{"compound": "Al6P2As3Sb", "space_group": "Cm, No. 8", "method": "PBEsol", "computed energy band gap [eV]": 0.75}